First-principles data

crystal & system & method & remark & Hf 4f7/2 core ionization energy (relative to the vacuum level of the surface with no adsorbate, calibrated using one experimental peak) [eV] \\
\hline
amorphous HfO2 with 6.7 F per nm² & surface Hf atom (bonded to 3 O, 4 F and H; 2.7 Å below the adsorbate-free surface's top heavy atom) beside intact adsorbed Si2H6, coverage 0.84 per nm² & HSE06 ΔSCF on r2SCAN+rVV10 geometries & its lab check passed, but had no case like this; one small patch, and a learned potential made the glass; the surface is metastable, as it has a lower form; its calibration, in a metal, may not carry over; less sure for a transition metal in a compound & 22.78 \\